First-principles data

Crystal, Symmetry, Case, Functional, Remark, Result
Ag2CdSiTe2Se2(100) surface, C2, -, the study of adsorption in HSE06+D4 (starting from r2SCAN+rVV10's structures), -, HSE06+D4 adsorption energy of hydrogen 0.98 eV
InNbN2, P6_3/mmc, "temperature: 300, doping: 20", r2SCAN's bands with HSE06's correction to the gap (with spin-orbit coupling), -, theoretical signed energy gap E_g including SOC (negative for overlapping bands) 0.56 eV
TlBi12O20, I23, -, PBEsol, -, average volume per atom 15.9 Å^3/atom
Ag11V4O16, P-1, "neutral O vacancy, O-rich", r2SCAN, -, formation energy 2.70 eV
Rb2SrPbF6, P2_1/c, -, r2SCAN+U, -, formation energy per atom -3.18 eV/atom
Y3AgSiSe7, P6_3, -, r2SCAN+rVV10, -, minimum CB to CB+1 separation ΔE_min around the CBM 0.40 eV; smallest principal value of the conduction-band effective mass tensor 0.72 m_0; m*_e along the heaviest axis 1.06 m_0; absolute CBM offset between spin channels 0.00 eV; vertical energy gap from the conduction band edge to the next band up 0.67 eV; minimum splitting between the top two valence bands near the VBM 0.00 eV
InSeF, C2/m, -, r2SCAN+rVV10, -, G 12 GPa; tensile modulus 31 GPa
Ca3BiI3, P2_1/m, -, an optimally tuned hybrid with spin-orbit coupling, -, theoretical bandgap 2.04 eV
Y3Nb2Si3, P6_3/mcm, -, r2SCAN, -, average volume per atom 20.4 Å^3/atom
ZnAlSbTe, R3m, -, r2SCAN+rVV10, -, bulk modulus B_0 54 GPa
OsSi2P4(010) surface, Cm, -, r2SCAN, -, workfunction 5.16 eV
CuCdSCl, Pmmn, -, r2SCAN+rVV10, -, average volume per atom 21.6 Å^3/atom
V4InB4, Pmmn, -, r2SCAN, -, net magnetization 0.00 μ_B/atom
SrSnSe2, R-3m, -, r2SCAN+rVV10, -, net magnetization 0.00 μ_B/atom
LiSrBeO(BO3), P31c, -, HSE06, -, theoretical bandgap 5.48 eV
Y9N11, P4/mmm, -, r2SCAN, -, bulk modulus B_0 112 GPa
Cs2KGdH6, Fm-3m, -, "r2SCAN+U ΔSCF, scaled to measurement", -, predicted lowest Ce³⁺ 4f → 5d excitation energy 2.17 eV
Ta4C5, I4/m, -, r2SCAN, -, D_calc 12.02 g cm⁻³; energy relative to competing phases 386 meV atom⁻¹; cohesive energy 7.99 eV/atom; electronic density of states at the Fermi level N(E_F) 0.26 per eV per atom
ordered SnTe0.5S0.5, P2_1/m, -, r2SCAN+rVV10, -, average volume per atom 28.7 Å^3/atom
half-Heusler ZrRuTe(110) surface, -, -, r2SCAN, -, adsorption energy of the undissociated H2 molecule with the r²SCAN meta-GGA -0.31 eV
Y11CuGa20O48, C2, -, r2SCANh, -, theoretical bandgap 1.36 eV
NdOBr (neodymium oxybromide), P4/nmm, -, r2SCAN+rVV10, 4f moments left out, net magnetization 0.00 μ_B/atom
Bi4Ti9O18, P-1, -, r2SCAN, -, formation energy per atom -2.81 eV/atom
Ti8Ru13Ge7, P4/nmm, -, r2SCAN, -, formation energy per atom -0.72 eV/atom